Within HSE06 on r²SCAN geometries, an O vacancy holding one H (charge 0; as H on metal; the missing O was bonded to 3 In; nearest metals In at 2.0 Å, In at 2.2 Å, In at 2.3 Å, Zn at 3.1 Å and In at 3.1 Å) in amorphous InGaZnO4 (remark: not checked against measurements; a learned potential made the glass; the structure isn't a minimum in HSE06; it may ionize in a larger cell; this form is never the stable one in HSE06) is found to have an rms width of the whole ESR spectrum from In, Ga and H hyperfine coupling of 273.5 mT, an RMS field spread σ$_{B}$ of the whole In, Ga and H EPR hyperfine pattern about its center of gravity (largest single-nucleus contribution excluded) of 83.7 mT and a spin-density participation ratio normalised to a cell of about 170 atoms of 0.051.
An O vacancy holding one H (charge 0; with one electron trapped on metals) in amorphous ternary oxide containing indium and zinc in a mole ratio of 1 to 1 was studied in LAK on r²SCAN geometries (remark: not checked against measurements; a learned potential made the glass; such forms are almost never the stable ones; some sites may ionize in a larger cell; some sites have a separate and much higher structure than the next lower charge's), where its standard deviation of the full EPR spectrum due to In, Ga and H hyperfine coupling, averaged over 6 sites equals 310.6 mT, its standard deviation σ of the entire electron paramagnetic resonance spectrum due to indium, gallium and hydrogen hyperfine splittings, smallest of 6 sites equals 3.9 mT, its largest overall EPR linewidth (standard deviation) from In, Ga and H hyperfine interactions across 6 sites equals 808.7 mT and its 1σ variation in the total rms hyperfine broadening of the ESR spectrum by In, Ga and H nuclei over 6 sites equals 268.1 mT.
An O vacancy holding one H (charge 0; as H on metal; the missing O was bonded to 1 Ga and 2 Zn; nearest metals Zn at 1.6 Å, Ga at 1.9 Å, Zn at 1.9 Å, Zn at 3.1 Å and Zn at 3.5 Å) in amorphous ternary oxide containing gallium and zinc in a mole ratio of 1 to 5 was studied in LAK on r²SCAN geometries (remark: not checked against measurements; a learned potential made the glass; it may ionize in a larger cell; this form is never the stable one in HSE06), where its rms width of the whole ESR spectrum from In, Ga and H hyperfine coupling equals 87.1 mT, its RMS field spread σ$_{B}$ of the whole In, Ga and H EPR hyperfine pattern about its center of gravity (largest single-nucleus contribution excluded) equals 3.9 mT and its spin-density participation ratio normalised to a cell of about 150 atoms equals 0.040.